- clean RuAl(110), surface Ru atom (bonded to 6 Al and 4 Ru, and to N of the adsorbate; 0.2 Å above the adsorbate-free surface's top heavy atom) beside intact adsorbed SiMe3(NMe2), θ = 1.00 nm⁻²: r²SCAN+rVV10 shortest Ru–Al bond 2.59 angstrom, maximum Ru–Al bond length 2.71 angstrom, smallest bond length d(Ru–Ru) 2.95 angstrom, Ru-Ru bond length (max) 3.13 angstrom, surface–adsorbate Ru–N bond length 2.40 angstrom